Computed values

With LAK on r²SCAN geometries, we obtain for an H atom (neighbours Ga at 1.60 Å (which has 3 O), In at 2.23 Å (4 O); nearest O at 2.79 and 2.89 Å) at an O vacancy holding one H (charge -1; as H on metal; the missing O was bonded to 2 In and 1 Ga; nearest metals Ga at 1.8 Å, In at 2.2 Å, Zn at 2.7 Å, Ga at 3.0 Å and In at 3.2 Å) in InGaZnO₄ in a low-density amorphous state at 4.75 g/cm³ (remark: such values missed their lab check, which had only other elements; a learned potential made the glass; it may ionize in a larger cell; metals trap two of the electrons, and in HSE06 such forms are almost never as stable as charge +1) a C_Q(²H) of 0.079 MHz and an asymmetry η_Q of the quadrupole coupling tensor of 0.10. Calculations on HfCp2Cl2 adsorbed on amorphous SiO2 with 4.1 Si-CH3 per nm² (coverage 0.69 per nm², intact) with HSE06-D3//r²SCAN+rVV10 (remark: not checked against measurements; one small patch, and a learned potential made the glass) yield an adsorption energy E_ads (negative = exothermic) of -0.84 eV.